[Ti(C₇H₄O₃)(OH)₄]²⁻ dianion in the aqueous phase, octahedral, singlet, ligand bound by 1 carboxyl O and 1 phenolic O; ligand, in any protonation state: salicylate by ωB97M-V/SMD//B3LYP-D4 with 12 explicit outer waters => combined IAO charge of all outer-sphere H2O molecules -0.55 e
aqueous [Ru(HO₂)₃(H₂O)₃]⁺ ion, octahedral, singlet, ligand bound by 3 O, protonated at O ×3; ligand, in any protonation state: peroxide by ωB97M-V/SMD//B3LYP-D4 with 12 explicit outer waters => combined IAO charge of all outer-sphere H2O molecules 0.51 e
[Zn(C₇H₄O₃)(H₂O)₄] dissolved in water, octahedral, singlet, ligand bound by 1 carboxyl O and 1 phenolic O; ligand, in any protonation state: salicylate by ωB97M-V/SMD//B3LYP-D4 with 12 explicit outer waters (remark: a structure keeps a stray imaginary mode) => combined IAO charge of all outer-sphere H2O molecules 0.02 e
[Ti(NH₃)(OH)(H₂O)₄]²⁺(aq), octahedral coordination, spin doublet by ωB97M-V/SMD//B3LYP-D4 with 12 explicit outer waters => combined IAO charge of all outer-sphere H2O molecules 0.61 e
aqueous [Hf(C4H3O6)(H2O)5]⁺, dodecahedral, singlet, ligand bound by 1 alcohol O and 2 carboxyl O, protonated at alcohol O; ligand, in any protonation state: L-tartrate by ωB97M-V/SMD//B3LYP-D4 with 12 explicit outer waters => combined IAO charge of all outer-sphere H2O molecules 0.47 e
aqueous [Mn(NO3)2(H2O)4], pentagonal bipyramidal, sextet, ligand bound by 3 O; ligand, in any protonation state: nitrate by ωB97M-V/SMD//B3LYP-D4 with 12 explicit outer waters => combined IAO charge of all outer-sphere H2O molecules 0.16 e
[Zn(C₁₀H₈N₂)(H₂O)₄]²⁺(aq), octahedral, singlet, ligand bound by 2 ring N; ligand, in any protonation state: 2,2′-bipyridine by ωB97M-V/SMD//B3LYP-D4 with 12 explicit outer waters => combined IAO charge of all outer-sphere H2O molecules 0.46 e
aqueous [Fe(C₂H₈N₂)(OH)(H₂O)₃]⁺ ion, octahedral, quintet, ligand bound by 2 amine N; ligand, in any protonation state: ethylenediamine by ωB97M-V/SMD//B3LYP-D4 with 12 explicit outer waters => combined IAO charge of all outer-sphere H2O molecules 0.01 e